First-principles data

Q: What does DFT-r2SCAN give for Na_Ru in a-Ru50Zr50 (mean value over the sites sampled) (remark: a learned potential made the glass)?
A: The Bader charge of Na is 0.69 e, the Bader volume of Na is 7.6 Å³, the magnetic moment of Na is 0 μB and the distance from Na to its nearest atom is 2.78 Å.